Calculated properties

Calculations on interstitial C near the interface of SiO2 on 4H-SiC(11-20) (0.7 Å into the amorphous SiO2 from interface 2, bonded to 1 C + 1 O at charge +2, bonded to 1 O + 2 Si at charge -2) with HISS (remark: one site in one model; a metastable level in HSE06; includes a wider rearrangement of the stack; the same calculation in HSE06 missed its lab check) yield a transition level above valence band of 4H-SiC (+2/+1) of 2.03 eV and a transition level above valence band of 4H-SiC (+1/0) of 0.52 eV.
Calculations on an O vacancy with added F near the interface of Al2O3 on 4H-SiC(0001) (0.8 Å into the amorphous Al2O3 from interface 1, the Si face, (0001), of 4H-SiC against Al2O3) with DFT (r2SCAN) (remark: one site in one model; the glass itself may hold the carrier; includes a wider rearrangement of the stack; the same calculation in HSE06 missed its lab check) yield a transition level above valence band of 4H-SiC (+1/-1) of 2.59 eV.